When a free-standing (0001) nanofilm (thickness 1.19 nm) of hexagonal Co (P6$_3$/mmc) (6 atomic planes, ordered array of 9.6 H adatoms per nm² on the upper surface, at 300 K, current flow in the [11-20] direction) is calculated with r²SCAN on rescaled PBEsol geometries (remark: not checked against measurements), the ballistic conductance per width is 12.9 G₀/nm, the ballistic conductance per cross-sectional area is 0.833 ×10¹⁵ S/m², the ratio to the bulk's ballistic conductance per area is 0.785, the ratio to the bulk's conductivity (at the same constant relaxation time) is 0.679 and the share of the ballistic conductance in the majority spin channel is 52 %.
We ran PBEsol + non-self-consistent spin-orbit coupling on rescaled r²SCAN geometries on a free-standing (10-10) nanofilm (thickness 1.17 nm) of trigonal Al$_3$Pd$_2$ (P-3m1) (10 atomic layers thick, Al-terminated top and bottom, current in the [1-210] direction at 300 K) (remark: not checked against measurements) and found that its ballistic conductance per width is 6.94 G₀/nm, its ballistic conductance per cross-sectional area is 0.461 ×10¹⁵ S/m², its ratio to the bulk's ballistic conductance per area is 0.830 and its ratio to the bulk's conductivity (at the same constant relaxation time) is 0.708.
We ran PBEsol on rescaled r²SCAN geometries on a free-standing (0001) nanofilm (thickness 2.9 nm) of hexagonal Re (P6$_3$/mmc) (13 atomic layers thick, [1-100] transport direction, T = 300 K) (remark: not checked against measurements; a lower magnetic state may have been missed) and found that its ballistic conductance per width is 42.7 G₀/nm, its ballistic conductance per cross-sectional area is 1.14 ×10¹⁵ S/m², its ratio to the bulk's ballistic conductance per area is 0.990 and its ratio to the bulk's conductivity (at the same constant relaxation time) is 0.959.
When a free-standing (111) nanofilm (thickness 1.18 nm) of cubic Mo (Im-3m) (13 atomic planes, ordered array of 5.8 H adatoms per nm² on the upper surface, at 300 K, current flow in the [1-21] direction) is calculated with PBEsol on rescaled r²SCAN geometries (remark: not checked against measurements), the ballistic conductance per width (Fermi level shifted by -0.2 eV) is 7.24 G₀/nm, the ballistic conductance per width (Fermi level shifted by -0.1 eV) is 7.05 G₀/nm, the ballistic conductance per width (Fermi level shifted by +0.1 eV) is 8.35 G₀/nm and the ballistic conductance per width (Fermi level shifted by +0.2 eV) is 6.85 G₀/nm.
We ran PBEsol on rescaled r²SCAN geometries on a free-standing 4.28 nm thick (010) film of TiSi2 (Cmcm) (31 atomic layers, both faces Si-terminated and cut 1.99 Å above the next Ti layer, 300 K, current along [001]) (remark: not checked against measurements) and found that its ballistic conductance per width is 22.7 G₀/nm, its ballistic conductance per cross-sectional area is 0.413 ×10¹⁵ S/m², its ratio to the bulk's ballistic conductance per area is 1.08 and its ratio to the bulk's conductivity (at the same constant relaxation time) is 0.938.
We ran PBEsol on rescaled r²SCAN geometries on a free-standing (110) nanofilm (thickness 0.64 nm) of cubic AlOs (Pm-3m) (3 atomic layers thick, [001] transport direction, T = 300 K) (remark: not checked against measurements) and found that its ballistic conductance per width is 10.8 G₀/nm, its ballistic conductance per cross-sectional area is 1.32 ×10¹⁵ S/m², its ratio to the bulk's ballistic conductance per area is 1.04 and its ratio to the bulk's conductivity (at the same constant relaxation time) is 0.605.
We ran PBEsol + non-self-consistent spin-orbit coupling on rescaled r²SCAN geometries on a free-standing (110) nanofilm (thickness 0.64 nm) of cubic HfN (Fm-3m) (4 atomic layers thick, [001] transport direction, T = 300 K) (remark: not checked against measurements; functionals differ widely on its moments; very sensitive to the Fermi level; run without spin, though it may be magnetic) and found that its ballistic conductance per width is 4.14 G₀/nm, its ballistic conductance per cross-sectional area is 0.506 ×10¹⁵ S/m², its ratio to the bulk's ballistic conductance per area is 0.482 and its ratio to the bulk's conductivity (at the same constant relaxation time) is 0.261.
We ran RPBE on rescaled r²SCAN geometries on a free-standing (110) nanofilm (thickness 1.21 nm) of cubic Rh (Fm-3m) (9 atomic planes, ordered array of 9.8 F adatoms per nm² on the upper surface, at 300 K, current flow in the [1-10] direction) (remark: not checked against measurements; functionals differ widely on its moments) and found that its ballistic conductance per width (Fermi level shifted by -0.2 eV) is 23.1 G₀/nm, its ballistic conductance per width (Fermi level shifted by -0.1 eV) is 23.5 G₀/nm, its ballistic conductance per width (Fermi level shifted by +0.1 eV) is 22.5 G₀/nm and its ballistic conductance per width (Fermi level shifted by +0.2 eV) is 25.3 G₀/nm.